DFT results

B2 AlCo (Pm-3m) was studied in DFT (PBEsol) (remark: doubtful), where its mean density of states in a window of roughly ±0.4 eV centred on EF equals 0.488 states/eV per atom and its maximum phonon frequency at Γ (simulation cell) equals 398.1 cm-1.